V_O defect in the vicinity of the interface between Al2O3 and the Ga-terminated (001) surface of GaAs, 5.9 Å into the amorphous Al2O3 from interface 2, the lower cation-terminated (001) face of GaAs against Al2O3, at a site bonded to 3 Al, Fermi level at the VBM of GaAs, against O2 molecules by DFT-r2SCAN (remark: one site in one model; includes a wider rearrangement of the stack; a lower structure may be missing; not checked against measurements) => E_form(q = +2) 3.81 eV
quartz-type germanium(IV) oxide, Hf_Ge, charge +1, spin 1/2, about C1 symmetry, nucleus: Hf with 4 O at 1.90 to 2.11 Å, part of the defect, 2.11 Å from the atom with the most spin by DD-PBE0 on HSE06 geometries => net spin within the atom's Voronoi cell -0.017 electrons
Pd(111) whose terrace holds 1.0 Cl atoms per nm², etch step *PdCl + *Cl → PdCl2(g) (the Pd is an adatom, and takes Cl from the terrace), 1.05 nm² supercell by RPBE//r2SCAN+rVV10 (remark: not checked against measurements; its electronic state is in doubt) => reaction energy with the products still adsorbed -0.40 eV
3C-SiC crystal (F-43m) with 3.0×10²¹ zinc atoms per cubic centimeter incorporated on 6.25% of its silicon sites, periodic neutral impurities, r2SCAN lattice of the undoped host, spin-orbit coupling neglected by TASK on r2SCAN geometries (remark: not checked against measurements) => theoretical bandgap of the undoped material 1.990 eV
non-crystalline In-Zn oxide of metal composition In:Zn = 1:5, In atom (bonded to 5 O; 3.99 Å from the defect) at interstitial H (charge -1; as H on metal; nearest metals Zn at 1.7 Å, Zn at 1.7 Å, Zn at 2.6 Å, In at 2.6 Å and In at 3.3 Å) by DFT-r2SCAN (remark: such values missed their lab check, which had only other elements; a learned potential made the glass; usually not the lowest form at this charge) => quadrupole coupling constant C_Q of ¹¹⁵In 181 MHz, electric-field-gradient (EFG) asymmetry η 0.32
Ta((CH3)3CN)(N(CH3)2)3 + SiHCl3 gas-phase silylation to Ta((CH3)3CN)(N(CH3)2)2(SiCl3) + HN(CH3)2 by transition-state theory with Eckart tunneling on PW6B95-D3(BJ)//ωB97X-D3(BJ) (remark: not checked against measurements; one step's saddle wasn't found in DFT) => log10 of the high-pressure-limit rate constant (cm³ molecule⁻¹ s⁻¹) at 100 °C -22.2, log10 of the high-pressure-limit rate constant (cm³ molecule⁻¹ s⁻¹) at 200 °C -20.7, log10 of the high-pressure-limit rate constant (cm³ molecule⁻¹ s⁻¹) at 300 °C -19.7, log10 of the high-pressure-limit rate constant (cm³ molecule⁻¹ s⁻¹) at 400 °C -19.0
interstitial H near the interface of SiO2 on relaxed Si0.25Ge0.75(001), 5.7 Å into the amorphous SiO2 from interface 2, bonded to 1 O at charge +1, bonded to 1 Si at charge -1, Fermi level at the VBM of Si0.25Ge0.75, against H2 molecules by DFT-HSE06 (remark: one site in one model; its depth differs with its charge; not checked against measurements) => E_form(q = -1) 1.92 eV
bond cleavage in BH3* to yield BH2* and H* on Ir(111) with an acetylacetonate adlayer of 3.1 ligands nm⁻², 1.61 nm² cell, acac: acetylacetonate by r2SCAN+rVV10//rev-vdW-DF2 (remark: the same calculation in rev-vdW-DF2 missed its lab check on clean surfaces' barriers; the layer has a lower arrangement that the search missed; the search may have missed a lower arrangement of the layer; no saddle was found on the path; the clean surface's cell may differ in width; the clean surface's value is doubtful; further bonds break past the saddle; the top lies below the separated reactants or products) => change in peak energy of the proposed reaction pathway from the clean surface, both referenced to the gas phase 0.48 eV
a free-standing (101) film of 8 cation layers cut from polar orthorhombic (Pca21) HfO2, polar axis c, with 2 × (OH⁻ added on the positive face and H⁺ added on the negative face) per 36 Å² cell by r2SCAN+rVV10 (remark: not checked against measurements; includes the effect of the field from its faces' net charge; the bare film is only metastable) => H2O adsorption energy per pair of charges placed on the faces, relative to the clean slab (negative if exothermic) -2.528 eV
hafnium zirconate (HfZrO4) in Pc, (C_O + Sc_Hf) complex, polar o-phase, alternating Hf/Zr (001) layers, q = +1, 3-coordinate O site, defect point group C1 by PBEsol at r2SCAN's lattice (remark: the structure may be metastable in r2SCAN; the ground state's spin is unsure) => minimum C-O bond distance at the defect in the 96-site cell with one k-point 1.423 Å
gaseous TaCl3(OMe), name: trichloro(methoxo)tantalum by binary-encounter-Bethe (BEB) theory on G0W0 levels//ωB97X-D3(BJ) (remark: not checked against measurements) => electron-impact TICS at 8 eV 0.0943 Å², electron-impact TICS at 10 eV 0.340 Å², electron-impact TICS at 12 eV 0.672 Å², electron-impact TICS at 15 eV 3.12 Å², electron-impact TICS at 20 eV 7.74 Å², electron-impact TICS at 30 eV 13.9 Å²
N2O* → NO* + N* on Rh(111) precovered with 9.9 CO/nm², supercell area of 1.01 nm² by rev-vdW-DF2 (remark: not checked against measurements) => ΔE of reaction with adsorbates at infinite separation -0.65 eV
non-crystalline In-Ga oxide of metal composition In:Ga = 2:1, O atom (bonded to 3 In and 1 Ga; 3.78 Å from the defect) at an O vacancy holding one H (charge +1; as H on metal; the missing O was bonded to 2 In and 1 Ga; nearest metals Ga at 1.9 Å, In at 2.3 Å, In at 2.6 Å, In at 3.2 Å and In at 3.4 Å) by LAK on r2SCAN geometries (remark: such values missed their lab check; a learned potential made the glass) => oxygen-17 quadrupolar coupling C_Q -3.38 MHz
hydroxylated α-Al2O3(0001) surface bearing 15.3 bridging OH per nm², reaction O-H* + O-B(OH)2* → (O)2B(OH)* + H2O (condensation; following O-H* + BCl3 → O-BCl2* + HCl and then O-BCl2* + H2O → O-BCl(OH)* + HCl and then O-BCl(OH)* + H2O → O-B(OH)2* + HCl; the grafted B is bonded to one O of the surface), cell area 1.37 nm² by HSE06-D3(BJ)//r2SCAN+rVV10 (remark: not checked against measurements) => E(separated products) − E(initial state) 1.11 eV, reaction energy to the separated products, at the best site found 1.08 eV, surface reaction energy before desorption of the gaseous product 1.31 eV
single adsorbed nickel atom on (110)-oriented tungsten strained 1.5% in biaxial tension by DFT-PBEsol (remark: the same calculation in r2SCAN+rVV10 missed its lab check on metal adatoms) => energy of adsorption from the free atom (negative for stable adsorption) -5.485 eV
bare m-WO3(001) surface, ordered monolayer of the phosphonic acid C11H26NO3P (R-PO(OH)2 → RPO3H* + H*, R = 11-aminoundecyl, H* on a surface anion) by r2SCAN+rVV10 on rev-vdW-DF2 geometries (remark: not checked against measurements; a small difference, which magnifies errors; at one density or more, protons moved, so the layer isn't quite the equation's product) => grafting energy per additional molecule between grafting densities of 1.84 and 3.69 nm⁻² (negative = favourable) -3.0 eV